## Li$_{2}$Cu$_{2}$TiS$_{4}$ [I$\bar{4}$2m]
PBE results
mean atomic volume: 18.4 A^3/atom

## BN, ultrathin sheet, +2% in-plane biaxial strain
PBEsol results
ionization energy: 5.97 eV

## SnPbSSe [P3m1]
PBEsol results
lowest optical phonon frequency at Γ (imaginary shown as negative): 39.72 cm⁻¹

## Nb4CN3 [Fmm2]
PBEsol results
a-axis lattice constant: 5.693 Å
cell parameter along the b axis: 5.910 Å
c lattice constant: 10.25 Å
ρ: 8.201 g/cm^3
avg. NN distance r$_{NN}$: 2.212 Å

## CoCuAl$_{3}$ [P3m1]
EAM (force field) results
K$_{0}$: 90 GPa

## HfZr3Si4 [Pm], on the lattice of HfTi3Si4
rev-vdW-DF2 results
average DOS within approximately ±0.2 eV of the Fermi level: 0.219 states/eV per atom

## ordered Si$_{0.5}$Ge$_{0.5}$ [Pmma], biaxially strained by +1.2% in the (100) plane
Tersoff (force field) results
mean atomic volume: 21.6 A^3/atom

## Al$_{4}$PAs$_{2}$Sb [Pmm2]
PBE+D3 results
remark: doubtful
conduction-band effective mass: 0.29 m_0

## Zr$_{5}$TaC$_{4}$ [P3m1], at a pressure of 1.5 GPa
r2SCAN results
a-axis lattice constant: 3.290 Å
c lattice constant: 16.30 Å
ρ: 7.449 g/cm^3
avg. NN distance r$_{NN}$: 2.246 Å
min. Zr–1NN distance: 2.233 Å
maximum first-shell bond length around zirconium: 2.402 Å

## TaVO$_{5}$ [I4mm]
HSE06 results
calculated smallest direct gap: 1.375 eV

## ordered TiSi$_{0.5}$Ge$_{0.5}$ [Pmma], biaxially strained by +2% in the (010) plane
r2SCAN results
maximum first-shell bond length around germanium: 2.629 Å
ε$_{zz}$ (z normal to the (010) plane): -2.517 %

## Al2MoO6 [P42/mnm]
r2SCAN results
conduction-band effective mass: 1.04 m_0